DFT results

crystal	symmetry	method	remark	result
Y2Fe3CoGe4	C222	r²SCAN	the magnetic order is undecided	largest atomic moment 2.63 μB; magnetisation 0.00 T; size of the spin polarisation at Fermi level 0.00 %; lead of parallel spins over the best other order -2.4 meV per magnetic atom
triclinic Mn₃Si₄O₁₂	#2	r2SCAN+U+rVV10	-	largest atomic moment 4.19 μB; magnetisation 0.00 T; lead of parallel spins over the best other order -40 meV per magnetic atom
trigonal Co₂Fe₆Ta₃Sc	#156	r²SCAN	-	largest atomic moment 2.53 μB; magnetisation 1.12 T; size of the spin polarisation at Fermi level 4 %; lead of parallel spins over the best other order 12.3 meV per magnetic atom
orthorhombic ReSrO₃	#36	r²SCAN	-	largest atomic moment 1.17 μB; magnetisation 0.00 T
trigonal Fe₅AsN₄	#164	r2SCAN+rVV10	-	largest atomic moment 2.99 μB; magnetisation 0.00 T; size of the spin polarisation at Fermi level 0.00 %; lead of parallel spins over the best other order -151 meV per magnetic atom
CsMn4AsS3	Cmcm	HSE06	-	largest atomic moment 4.22 μB; magnetisation 0.00 T; lead of parallel spins over the best other order -281 meV per magnetic atom
hexagonal Al₃Mn₄Mo₃Sc₂C₆	#189	r²SCAN	-	largest atomic moment 2.51 μB; magnetisation 0.00 T; size of the spin polarisation at Fermi level 0.00 %; lead of parallel spins over the best other order -55 meV per magnetic atom
cubic MnTlCsCl₆	#216	HSEsol	-	largest atomic moment 4.41 μB; magnetisation 0.00 T; lead of parallel spins over the best other order -37 meV per magnetic atom
LaNiB	P4/nmm	r²SCAN	the magnetic order is undecided	largest atomic moment 0.29 μB; magnetisation 0.00 T; size of the spin polarisation at Fermi level 0.00 %; lead of parallel spins over the best other order -3 meV per magnetic atom
rhombohedral Rh₃Fe₂Si	#166	r²SCAN	-	largest atomic moment 3.24 μB; magnetisation 0.00 T; size of the spin polarisation at Fermi level 0.00 %; lead of parallel spins over the best other order -5 meV per magnetic atom
1T-VS₂	-	r2SCAN+rVV10	the magnetic order is undecided	largest atomic moment 1.04 μB; magnetisation 0.22 T; size of the spin polarisation at Fermi level 63 %; lead of parallel spins over the best other order 2.9 meV per magnetic atom
Tc5RuSb	P4/mmm	r²SCAN	the magnetic order is undecided	largest atomic moment 0.48 μB; magnetisation 0.21 T; size of the spin polarisation at Fermi level 30 %; lead of parallel spins over the best other order 2 meV per magnetic atom
In6ReO12	R-3	HSE06	-	largest atomic moment 0.45 μB; magnetisation 0.00 T; lead of parallel spins over the best other order -1 meV per magnetic atom
AlRuO3	P2/c	r²SCAN	the magnetic order is undecided	largest atomic moment 0.19 μB; magnetisation 0.00 T; size of the spin polarisation at Fermi level 0.00 %; lead of parallel spins over the best other order -4 meV per magnetic atom
rhombohedral Fe₁₂LuB₆	#166	r²SCAN	-	largest atomic moment 2.61 μB; magnetisation 1.53 T; size of the spin polarisation at Fermi level 35 %; lead of parallel spins over the best other order 106 meV per magnetic atom
monoclinic V₂RuO₅	#15	r2SCAN+U	the magnetic order is undecided	largest atomic moment 1.28 μB; magnetisation 0.28 T; size of the spin polarisation at Fermi level 100 %